DFT results

We ran r2SCAN meta-GGA on the VGe(2 0 1) surface (space group P213, #198) and found that its surface energy γ is 1.8 J m-2.
When cesium dichloroiodide (space group R-3m, #166) is calculated with r2SCAN meta-GGA, the elastic shear modulus is 6 GPa and the Young's modulus E is 16 GPa.